Simulation summary

1. VPt (Pm-3m): LDA (remark: doubtful: it includes the strain energy of another functional's geometry) energy relative to the Pmma structure 460.3 meV/atom